Calculated properties

formula	symmetry	functional	remark	heat of formation [eV atom⁻¹]
Ag$_{3}$TaSeTe$_{3}$	R3m	PBEsol	-	-0.13
ZnAl$_{2}$SnN$_{4}$	Pm	HSE06	-	-0.66
Fe$_{3}$InCd$_{2}$	P4/mmm	SevenNet-l3i5 (machine-learned potential)	-	0.36
Y$_{3}$Sc$_{3}$Ta$_{2}$O$_{14}$	C2	LDA	doubtful: it includes the strain energy of another functional's geometry	-3.71
Sr$_{2}$TiBiSe$_{6}$	R$\bar{3}$	PBEsol	-	-1.08
KMn$_{2}$Br$_{7}$	Cmmm	PBEsol	not the ground state	-0.91
Hf2W2SSe7	P3m1	PET-OMat-S (machine-learned potential)	doubtful: it includes the strain energy of another functional's geometry	-0.77
Ba$_{3}$SiN$_{3}$	R$\bar{3}$	HSE06	doubtful: two programs disagree under PBEsol	-0.78
AuCd$_{2}$InSe$_{4}$	I$\bar{4}$2m	LDA	-	-0.38
orthorhombic WP	-	AM05	doubtful: it includes the strain energy of another functional's geometry	-0.47
In$_{5}$Ga$_{2}$As$_{7}$	R3m	PBEsol	-	-0.21
BaPbHfNbO$_{6}$	P4$_{2}$/mmc	MACE-MPA-0 (machine-learned potential)	-	-2.79